First-principles data

tetragonal Y₂AuAl₂ (No. 127) by r2SCAN meta-GGA → small-sphere absorption in water over the 400–700 nm range 16 μm²/μm³, small-sphere absorption in water over the 700–1350 nm range 6.1 μm²/μm³
SrIr3Cu2 (P6/mmm) by r2SCAN meta-GGA → small-sphere absorption in water over the 400–700 nm range 14 μm²/μm³, small-sphere absorption in water over the 700–1350 nm range 2.9 μm²/μm³
orthorhombic Hf₄NiN₂ (No. 63) by r2SCAN meta-GGA → small-sphere absorption in water over the 400–700 nm range 16 μm²/μm³, small-sphere absorption in water over the 700–1350 nm range 6.2 μm²/μm³
orthorhombic Zr₃Ti₄As₄ (No. 71) by r2SCAN meta-GGA → small-sphere absorption in water over the 400–700 nm range 15 μm²/μm³, small-sphere absorption in water over the 700–1350 nm range 5.0 μm²/μm³
orthorhombic YIrCu (No. 74) by r2SCAN meta-GGA → small-sphere absorption in water over the 400–700 nm range 14 μm²/μm³, small-sphere absorption in water over the 700–1350 nm range 4.7 μm²/μm³
orthorhombic BaAg₂Au₃ (No. 63) by r2SCAN meta-GGA → small-sphere absorption in water over the 400–700 nm range 27 μm²/μm³, small-sphere absorption in water over the 700–1350 nm range 5.0 μm²/μm³
cubic NaAu₃Ge (No. 205) by r2SCAN meta-GGA → small-sphere absorption in water over the 400–700 nm range 16 μm²/μm³, small-sphere absorption in water over the 700–1350 nm range 3.8 μm²/μm³
orthorhombic HfZr₂Ni₄Si₄ (No. 71) by r2SCAN meta-GGA → small-sphere absorption in water over the 400–700 nm range 13 μm²/μm³, small-sphere absorption in water over the 700–1350 nm range 4.4 μm²/μm³
hexagonal HfZrPd₄Al₂ (No. 187) by r2SCAN meta-GGA → small-sphere absorption in water over the 400–700 nm range 12 μm²/μm³, small-sphere absorption in water over the 700–1350 nm range 9.6 μm²/μm³
cubic BaCoGa₃ (No. 221) by r2SCAN meta-GGA → small-sphere absorption in water over the 400–700 nm range 9.9 μm²/μm³, small-sphere absorption in water over the 700–1350 nm range 4.7 μm²/μm³
Zr6WIr5 (Immm) by r2SCAN meta-GGA → small-sphere absorption in water over the 400–700 nm range 13 μm²/μm³, small-sphere absorption in water over the 700–1350 nm range 4.8 μm²/μm³
orthorhombic TiMo (No. 59) by r2SCAN meta-GGA → small-sphere absorption in water over the 400–700 nm range 11 μm²/μm³, small-sphere absorption in water over the 700–1350 nm range 3.7 μm²/μm³
monoclinic Cu₅Au₄Zn₂ (No. 10) by r2SCAN meta-GGA → small-sphere absorption in water over the 400–700 nm range 24 μm²/μm³, small-sphere absorption in water over the 700–1350 nm range 2.1 μm²/μm³
cubic YbNi₄Au (No. 216) by r2SCAN meta-GGA → small-sphere absorption in water over the 400–700 nm range 19 μm²/μm³, small-sphere absorption in water over the 700–1350 nm range 3.8 μm²/μm³
tetragonal Mn₂CrGa (No. 123) by r2SCAN meta-GGA → small-sphere absorption in water over the 400–700 nm range 16 μm²/μm³, small-sphere absorption in water over the 700–1350 nm range 6.1 μm²/μm³
KPdSn (C2/m) by r2SCAN meta-GGA → small-sphere absorption in water over the 400–700 nm range 27 μm²/μm³, small-sphere absorption in water over the 700–1350 nm range 5.5 μm²/μm³